First-principles data

ordered Hf0.75Ti0.25O2 [No. 2] was studied in r2SCAN, where its shear modulus of elasticity equals 88 GPa and its modulus of elasticity equals 228 GPa.
HgTe5 [P3221] was studied in r2SCAN+rVV10, where its shear modulus of elasticity equals 15 GPa and its modulus of elasticity equals 37 GPa.
Within r2SCAN, Ba3Ir2O9 [No. 160] is found to have a shear modulus of elasticity of 34 GPa and a modulus of elasticity of 87 GPa.
Ba4PbBi2 [I-42d] was studied in r2SCAN, where its shear modulus of elasticity equals 12 GPa and its modulus of elasticity equals 31 GPa.
K2LiSbSe2S2 [No. 42] was studied in r2SCAN+rVV10, where its shear modulus of elasticity equals 14.7 GPa and its modulus of elasticity equals 36.3 GPa.
Within r2SCAN, Fe7Sn [No. 229] is found to have a shear modulus of elasticity of 68 GPa and a modulus of elasticity of 178 GPa.
Cd2AsI [I-42d] was studied in PBEsol, where its shear modulus of elasticity equals 10 GPa and its modulus of elasticity equals 28 GPa.
Ca2UO5 [No. 14] was studied in PBEsol, where its shear modulus of elasticity equals 33 GPa and its modulus of elasticity equals 88 GPa.
CuAlGe2As4 [I-4] was studied in r2SCAN, where its shear modulus of elasticity equals 45 GPa and its modulus of elasticity equals 112 GPa.
KZn12Al [No. 226] was studied in r2SCAN, where its shear modulus of elasticity equals 43 GPa and its modulus of elasticity equals 108 GPa.
Na2InAlGe4 [Cc] was studied in r2SCAN+rVV10, where its shear modulus of elasticity equals 33 GPa and its modulus of elasticity equals 81 GPa.
Mn3Fe3GaSiB [No. 174] was studied in r2SCAN, where its shear modulus of elasticity equals 91 GPa and its modulus of elasticity equals 226 GPa.
Within r2SCAN, Ru2ZnB2 [No. 65] is found to have a shear modulus of elasticity of 100 GPa and a modulus of elasticity of 260 GPa.
NbAs [I41md] was studied in r2SCAN, where its shear modulus of elasticity equals 97 GPa and its modulus of elasticity equals 245 GPa.
chalcopyrite CdSnP2 [I-42d] was studied in r2SCAN+rVV10, where its shear modulus of elasticity equals 31 GPa and its modulus of elasticity equals 81 GPa.
Within r2SCAN, CaGe [Pnma] is found to have a shear modulus of elasticity of 39 GPa and a modulus of elasticity of 93 GPa.